Calculated properties

Ti6AlSn in P-6m2 by DFT (r2SCAN) => rigidity modulus 39.2 GPa, elastic modulus (E) 106 GPa, negative ratio of transverse to axial strain 0.36, D_calc 5.21 g/cc, hydrostatic bulk modulus 124 GPa, AU 2.0
Li5Mn6O12 in P1 by r²SCAN+U => formation energy -2.1 eV/atom